DFT results

Task: estimate the r²SCAN result for MnGe [P6/mmm] (spins alternating (0001) planes).
Answer: lattice constant a 5.074 angstrom, lattice parameter c 4.079 angstrom, density ρ 6.988 g cm⁻³ and mean distance to the closest neighbouring atom 2.515 angstrom